Simulation summary

monoclinic HfO2, V_{O}, O site, CN = 4 (Hf), d_avg = 2.20 Å, M = 1 μB (q = -1), 2 μB (q = -2)
functional: DD-r²SCAN
remark: the spin is unsure; such values missed their lab check
E(q = -1, R_eq of q = -2) − E(q = -1, R_eq of q = -1): 0.78 eV
Huang–Rhys factor S for relaxation in charge state -1 from the geometry of charge state -2: 21
energy of the effective phonon mode at charge -1, 1D configuration coordinate for the -1/-2 transition: 28 meV
energy of the effective phonon mode at charge -2, 1D configuration coordinate for the -1/-2 transition: 28 meV